Computed values

[transition-state theory on HSE06-D3(BJ)//r2SCAN+rVV10] bare α-quartz SiO2(0001), closed by siloxane bridges, etch step (*O)3SiF + HF(g) + NH3(g) → (*O)2SiF2 + *OH + NH3(g) (HF breaking the Si-O back bond, with NH3 as the proton's relay; once the site has reacted with 1 HF), 1.44 nm² cell (remark: r2SCAN+rVV10 missed its lab check on barriers; the products lie above the transition state): log10 of the rate constant in s⁻¹ for reaction from the adsorbed state at 25 °C = 6.0, log10 of the rate constant in s⁻¹ for reaction from the adsorbed state at 250 °C = 8.1, log10 of the rate constant in s⁻¹ for reaction from the adsorbed state at 600 °C = 9.3